Simulation summary

When PtB8O6 (space group P-3) is calculated with r²SCAN, the volume is 12 Å³ per atom. We ran r²SCAN on ilmenite NaSbO3 (space group R-3) and found that its electronic permittivity is 3.11. When V4AlGeC2 (space group P-6m2) is calculated with r²SCAN, the resistivity at 300 K of a square wire 8 nm wide in r2SCAN is 21.4 μΩ cm. We ran HSE on AlN and found that its formation energy is -1.5 eV per atom. As measured, AlN (P63mc) has a formation enthalpy of -76.5 kcal/mol (298 K). We ran PBEsol, quasi-harmonic to first order on Cu4NaP2 (space group P42/mnm) and found that its mean linear thermal expansion at 300 K by PBEsol is 15.8 10⁻⁶/K, its mean linear thermal expansion from 300 to 1000 K by PBEsol is 16.8 10⁻⁶/K, its mean Grüneisen parameter at 300 K by PBEsol is 1.87 and its thermal pressure coefficient at 300 K by PBEsol is 5.28 MPa/K. We ran r2SCAN+D4 on YCI (space group C2/m) and found that its formation energy is -1.1 eV per atom. We ran r2SCAN+rVV10 on TaSi2 (space group Cmcm) and found that its formation energy is -0.3 eV per atom. Experiment gives TaSi2 (P6222) a formation enthalpy of -28.466 kcal/mol, or -0.41147 eV/atom (298 K). We ran r²SCAN on Na3GaAl2F12 (space group P1) and found that its density is 2.86 g/cm³, its energy above competing phases is 33 meV/atom and its cohesive energy is 4.69 eV/atom. We ran r2SCAN+rVV10 on fluorite-type LuH2 (space group Fm-3m) and found that its density is 9.54 g/cm³, its energy above competing phases is -27 meV/atom, its cohesive energy is 3.87 eV/atom and its states at Fermi level is 0.18 per eV per atom. As measured, it has a density of 9.22 g/cm³ (fluorite). When InNa5S2 (space group P4/nmm) is calculated with r2SCAN+rVV10, the formation energy is -1.0 eV per atom. We ran r²SCAN on ScGeAsS2 (space group Pmn21) and found that its volume is 22 Å³ per atom. We ran time-dependent LDA on MoB3 (space group R-3m) and found that its main peak of electron energy loss by TDDFT is 25.9 eV. We ran r2SCAN+rVV10 on Pb3I2Br4 (space group P-3m1) and found that its static dielectric constant is 17. When TiK4O4 (space group P-43m) is calculated with HSE, the volume is 19 Å³ per atom. When FeF2 (space group Pbca) is calculated with r²SCAN, the density is 4.66 g/cm³, the energy above competing phases is 33 meV/atom and the cohesive energy is 4.48 eV/atom. In the lab, FeF2 (P42/mnm) shows a cohesive energy of 4.29 eV per atom (heats of formation). In the lab, FeF2 (rutile, P42/mnm) shows a density of 4.28 g/cm³. When Ti2ZnCdO6 (space group R3) (wavelength: 1550) is calculated with crystal optics for second-harmonic generation (r2SCAN's bands, shifted to HSE06's gap), the walk-off of the best phase-matched direction at 1550 nm is 3.4 degrees, the birefringence at 1550 nm is 0.138 and the shortest phase-matched harmonic is 383 nm.